DFT results

At the r2SCAN+rVV10 level, the etch step (*Si)2(*SiH)SiH + HF(g) + NH3(g) → (*Si)2(*SiH)SiF + H2(g) + NH3(g) (HF replacing H, with NH3 as the proton's relay) on Si(100)-(2×1), with one H on each dimer atom (1.18 nm² cell) shows a length of the new Si-F bond in the product of 1.61 Å.
According to DFT (PBEsol), the band of the rock of NH2 bonded to Si (3 modes per cell) at the reacting site before the step N-H* + HfCp(NMe2)3 → N-Hf(C5H5)(NMe2)2* + HNMe2 on β-Si3N4(0001) with 6.0 NH2 and 6.0 NH per nm² (1.5 nm² cell) (remark: such values missed their lab check in r2SCAN+rVV10) has a harmonic wavenumber (intensity-weighted mean) of 869 cm-1.
According to LAK, hexagonal tantalum heminitride (space group P3̄1m, #162) (r²SCAN geometry) has a mean Fermi velocity of 5.63 ×10⁵ m/s.
According to PBEsol ΔSCF on r2SCAN+rVV10 geometries, a C atom (bonded to 3 H and N; one of 6 alike) of intact adsorbed Al(NMe2)3 on amorphous SiO2 with 4.1 OH per nm² (coverage 0.69 per nm²) (remark: not checked against measurements; one small patch, and a learned potential made the glass; the surface is metastable, as it has a lower form; at best metastable, as a reacted form is lower) has a core-level C 1s binding-energy shift (relative to C bonded to 3 H and N in gaseous Al(NMe2)3) of -0.12 eV.
At the RPBE level, the fcc Cu(111) / ~10 Å melt-quenched W₂C / fcc Cu(111) junction (lowest-energy one of 3 small samples, layers from the bottom up, close-packed rows in parallel, electrodes twinned) (remark: the same calculation in r2SCAN missed its lab check; a learned potential made the glass) shows a rigid work of separation (at the weakest rigid cut) of 2.25 J/m², a relaxed work of separation (at the weakest rigid cut) of 2.06 J/m², a rigid work of separation (between the lower Cu and the W2C) of 2.57 J/m² and a rigid work of separation (between the W2C and the upper Cu) of 2.65 J/m².
According to LAK on r2SCAN geometries, an In atom (bonded to 6 O; 2.85 Å from the defect) at interstitial H (charge -1; as a hydroxyl; nearest metals Zn at 2.5 Å, In at 2.7 Å, Ga at 2.8 Å, In at 2.8 Å and In at 3.0 Å) in amorphous indium gallium zinc oxide with an atomic ratio of In:Ga:Zn = 1:3:2 (remark: such values missed their lab check, which had only other elements; a learned potential made the glass; metals trap two of the electrons, and in HSE06 such forms are almost never as stable as charge +1; includes a lasting rearrangement of the glass) has a quadrupole coupling C_Q of ¹¹⁵In of 114 MHz.
At the DFT (r2SCAN) level, amorphous TaC with one added Cu atom (geometry-optimized from the largest cavities, site average) (remark: this method missed its lab check; a learned potential made the glass; other atoms move most in some hops; the glass settled further at some sites; single hops understate the barrier to diffusion) shows a barrier of the easiest single hop of 1.28 eV and a solution energy at the easiest hop's saddle (against bulk Cu) of 1.25 eV.
According to ωB97M-V//ωB97X-D3(BJ), the gas-phase dissociation tBu⁺ → Me2C=CH2⁺ + H (parent molecule: tert-butyl radical) (remark: not checked against measurements) has a dissociation energy at 0 K of 3.82 eV.
At the HISS level, an O vacancy near the interface of SiO₂ on the polar faces of GaN (a-SiO₂/GaN(0001̄) N-face, interface 2, 4.8 Å into the a-SiO₂, site bonded to 2 Si) (remark: one site in one model; a metastable level in HSE06; the same calculation in HSE06 missed its lab check) shows a transition level above valence band of GaN (+1/0) of 1.38 eV.
At the r2SCAN-D4/SMD//B3LYP-D4 level, the aqueous cleavage of the Si-O bond of SiF-O at a corner of the cage Si4O6, whose other corners bear H (a cluster model of SiO2) by acid hydrolysis with H3O⁺ (3 additional explicit water molecules, 1 M etchant, associative mechanism) (remark: this method missed its lab check; probably too high, as the hydronium must stay beside the bond) shows a Gibbs energy barrier at 25 °C (largest rise from the reactants or any minimum reached first) of 59.7 kJ/mol and a log10 of the Eyring rate per bond in s⁻¹ (25 °C, 1 mol/L of etchant) of 2.3.
According to a collision-limit estimate on r2SCAN-D4//PBE0-D3(BJ), the gas-phase reaction BiF → Bi + F (remark: not checked against measurements; spin-orbit coupling is treated only roughly) has a log10 of an upper bound on the high-pressure rate constant in s⁻¹ (200 °C) of -27.0, a log10 of an upper bound on the high-pressure rate constant in s⁻¹ (300 °C) of -19.6 and a log10 of an upper bound on the high-pressure rate constant in s⁻¹ (400 °C) of -14.4.
According to r2SCAN+rVV10//rev-vdW-DF2, SiBr4 adsorbed on Mo/Si-terminated tetragonal MoSi2(110) (remark: the same calculation in rev-vdW-DF2 missed its lab check) has an adsorption energy (negative if bound) of -2.35 eV and a formation energy (against HBr(g), SiH4(g) and H2(g)) of -5.48 eV.
According to DFT (PBEsol), an yttrium-on-aluminum substitution in theta-copper dialuminide (space group I4/mcm, #140) (remark: not checked against measurements) has a change in formation energy at a hydrostatic volume change of -1.5% of 135 meV, a change in formation energy at a hydrostatic volume change of +1.5% of -130 meV, a change in formation energy at -2% biaxial strain in the (001) plane of 56 meV, a change in formation energy at +2% biaxial strain in the (001) plane of -15 meV, a change in formation energy at -1% strain under uniaxial stress along [100] of 4 meV and a change in formation energy at +1% strain under uniaxial stress along [100] of -1 meV.
At the vdW-DF2 level, HfF₄/Mo(110), clean surface (molecular adsorbate, areal density 0.89 nm⁻²) (remark: the same calculation in r2SCAN+rVV10 missed its lab check) shows an adsorption energy (negative if bound) of -1.24 eV.
According to RPBE at r2SCAN's lattice, a pair made of the silicon vacancy and hydrogen in an interstitial position in 4H-carborundum (-2 charge state in 4H, slightly distorted from Cs to C1 symmetry) has a bond length H-C (at the defect) of 1.105 Å.
According to PBE0-D3(BJ)//ωB97X-D3(BJ), the electron-induced dipolar dissociation of gaseous MoCl₂(CO)₃ into Cl⁻ and MoCl(CO)₃⁺ (remark: not checked against measurements; a ground state's spin is unsure) has a thermochemical threshold energy at 0 K of 7.95 eV.
At the transition-state theory on optB88-vdW//r2SCAN+rVV10 level, the reaction BuSH → SBu* + H* (by S-H scission, with the H going to the surface's N; BuSH = butanethiol) on clean TiN(100) (10 Pa gas pressure, 1.16 nm² cell) (remark: r2SCAN+rVV10 missed its lab check on sticking probabilities; with estimated vibrations) shows a log10 of the rate constant of the reaction from the adsorbed state in s⁻¹ (250 °C) of 11.1.
According to hybrid DFT (HSE06), a fluorine-on-oxygen substitution in rhombohedral IGZO (ZnInGaO₄) (space group R3m, #160) (site 3a, first shell 1 × Ga and 3 × Zn at 1.98 Å on average, μ_i = μ_i(elemental)) (remark: not checked against measurements) has a formation energy with Fermi level in mid gap of -2.06 eV, a most stable charge with Fermi level in mid gap of 1 e and a formation energy with Fermi level at valence band top (charge +1) of -3.58 eV.
At the LDA on r2SCAN+rVV10 geometries level, a polar o-phase (Pca21) HfO₂ (001) film with 8 layers of metal ions and vacuum on both sides (1 O²⁻ relocated to the positive face from the negative face for every 52 Å², 1 by 2 surface cell, polar direction parallel to c) (remark: not checked against measurements; rough, as the bare film leaves this phase) shows an energy change from the bare film (per pair of charges put on the faces, negative if favorable) of 3.084 eV.
According to HISS, defect complex V_O + 2 F near the heterointerface of an amorphous HfO₂ film on amorphous InGaZnO₄ (6.3 Å into the a-InGaZnO₄ from interface 1) (remark: one site in one model; a nearby site is lower; a lower state of another sort isn't counted; a lower structure may be missing; not checked against measurements) has a binding energy (positive if bound) relative to 2 free F atoms (Fermi level at the VBM of amorphous InGaZnO4) of 3.11 eV and a binding energy (positive if bound) relative to 2 free F atoms (Fermi level at mid-gap of amorphous InGaZnO4) of 6.67 eV.
At the DFT (r2SCAN) level, the 32 In atoms in amorphous In-Ga-Zn oxide (In:Ga:Zn = 4:2:3) (defect-free, quenched sample 5) (remark: not checked against measurements; a learned potential made the glass) shows a standard deviation over atoms of the initial-state In 1s shift of 0.26 eV, a lowest initial-state In 1s binding-energy shift (relative to their mean) of -0.65 eV and a highest initial-state In 1s binding-energy shift (relative to their mean) of 0.56 eV.
According to a mean-field microkinetic model on r2SCAN+rVV10//rev-vdW-DF2 (worse than guessing on published processes), thermal Al₃Sc ALD (substrate: Al/Sc-terminated Al₃Sc(111), pulse sequence: ScI₃, Al(N(CH₃)₂)3, H₂) (doses: 10 Pa for 2 s then 100 Pa for 10 s then 100 Pa for 10 s, with 5 s purges) (remark: this model missed its lab check; saturation is unsure, as dense layers rebuild the surface; no growth of Al3Sc, with solid C favoured; that may be false, as this functional puts deposition too far uphill; not yet steady) has a net Al growth per cycle (200 °C) of 0.00 atoms/nm² and a net Sc growth per cycle (200 °C) of 0.00 atoms/nm².
According to r2SCAN-D4/SMD//B3LYP-D4, the aqueous Ga(OH)₂(H₂O)-NHGa(OH)₂(H₂O) + HCl reaction (Ga–N cleavage, GaN cluster model) (1 M pre-complexed etchant, +3 explicit H2O, new metal-ligand bond forms first) (remark: this method missed its lab check; the change with temperature is unreliable; the metal has fewer neighbors than in many solids, so may react far more easily than its film; the metal may hold too few waters; ωB97M-V's barriers on metals are below measured ones; forms with a further bridge, which can be much lower, were left out) has a log10 of the Eyring rate per bond in s⁻¹ (80 °C, 1 mol/L of preassociated etchant) of 4.8.
According to PBEsol (partly with r2SCAN force constants) + T-matrix and Boltzmann transport, zinc in an interstitial position in cubic diamond (carbon) (1E20 defects/cc, defect charge +2, free-carrier scattering off) (remark: the same calculation in r2SCAN missed its lab check on dopants that give free carriers; may not be converged in the phonon mesh; from a small supercell, whose images affect the defect strongly) has a reduction of the lattice thermal conductivity at 300 K of 87 % and an added thermal resistivity at 300 K of 2.9 m K/kW.